First-principles data

r2SCAN+SOC gives Na2AgTlBr3Cl3 (space group P1, No. 1) a cell volume per atom of 27.4 Å3/atom.
HSE06 gives Al3NP2 (space group C222, No. 21) a cell volume per atom of 16.4 Å3/atom.
rev-vdW-DF2 gives Cs3Ag2Cl2Br3 (space group I4/mmm, No. 139) (+1% uniaxial strain along [110]) a cell volume per atom of 37.6 Å3/atom.
r2SCAN+rVV10 gives CaNi3ZnAl (space group P2/m, No. 10) (-1.5% uniaxial strain along [100]) a cell volume per atom of 14.5 Å3/atom.